Calculated properties

| crystal | symmetry | system | method | remark | result |
|---|---|---|---|---|---|
| KMgSbCl₆ | P312 | Ge replacing Sb, 25% Ge | AM05 | - | net spin magnetization integrated over the cell 1 Bohr magnetons; largest on-site spin moment 0.278 Bohr magnetons |
| ordered Cs₀.₅Rb₀.₅MgBi | P4mm | neutral Bi-site vacancy (site 2 of 2), 48-atom cell, from the pure elements | PBEsol | - | ΔEf 2.82 eV |
| FeCo₂Al₃ | P4/mmm | (1 0 1) surface plane, 5.4 Å film | PBEsol | - | work function 4.31 eV |
| ordered In₀.₆Ga₀.₄P₀.₂Sb₀.₈ | R3m | (112̄0) surface plane, 6.6 Å film | HSEsol | doubtful: this k-mesh is coarse for a metal | valence band maximum below the vacuum level 5.13 eV |
| Ba2MgBiO6 | Fm-3m | neutral H interstitial, 30-atom cell | r2SCAN | - | displacement d_max of the most displaced host atom 0.353 angstrom |
| RbUAuSe₃ | Cmcm | (1 1 0) surface plane, 7.9 Å film | r2SCAN+SOC | - | net magnetization 0.32 μB per atom |
| LaPdCuZn | R3m | In replacing Zn, 1 in 8 | r2SCAN+SOC | - | density of states within about 0.4 eV of the Fermi energy 0.577 states/eV per atom |
| Ga₄BAs₄Sb | R3m | neutral B-site vacancy, 40-atom cell | HSE06 | - | calculated energy gap between occupied and unoccupied states 0.000 eV |
| InGaNAs | R3m | (11-20) surface, 5.6 Å film | HISS | doubtful: it includes the strain energy of another functional's geometry | surface energy σ 0.47 J/m2 |
| ordered In₀.₆₂₅Ga₀.₁₂₅Al₀.₂₅As | Pm | neutral Al-site vacancy (site 1 of 2), 32-atom cell | LDA | doubtful: the moment doesn't fit the electron count, so bands are partly filled on this k-mesh | net spin magnetization integrated over the cell 0.551 Bohr magnetons; largest on-site spin moment 0.167 Bohr magnetons |
| Sc3SiSe2 | Immm | - | LDA | doubtful: it includes the strain energy of another functional's geometry | formation energy per atom -1.44 eV/atom |
| MgBe₂P₂ | P3̄m1 | - | HSE06 | - | average volume per atom 14.2 Å^3/atom |
| LaNiAl | P2₁/c | Sn replacing Al, 1 in 8 | PBEsol | - | density of states within about 0.4 eV of the Fermi energy 0.634 states/eV per atom |
| La2PtCuGe4 | Amm2 | (010) surface, 8.7 Å film | HSE06 | - | density of states within about 0.2 eV of the Fermi energy 0.365 states/eV per atom |
| Ti2Se | C2/m | (100) surface, 20.6 Å film | r2SCAN | - | calculated VBM–CBM gap 0.00 eV |
| V₅Au | Cmmm | (1 0 0) surface plane, 4.4 Å film | r2SCAN+SOC | - | density of states within about 0.2 eV of the Fermi energy 1.248 states/eV per atom |